Simulation summary

According to GGA-PBEsol, Al₂AsP in Cm has a calculated smallest direct gap of 1.675 eV. At the optB88-vdW level, Mo₃NbSe₈ in Pmm2 shows a density of states within about 0.4 eV of the Fermi level of 0.332 states/eV per atom. According to r2SCAN meta-GGA, the AuGaLi₂ (110) surface in F4̄3m (4.4 Å film) has a surface energy of 0.76 J/m2. At the WC level, the CoNi₄ (001) surface in C2/m (5.2 Å film) shows a work function of 4.42 eV.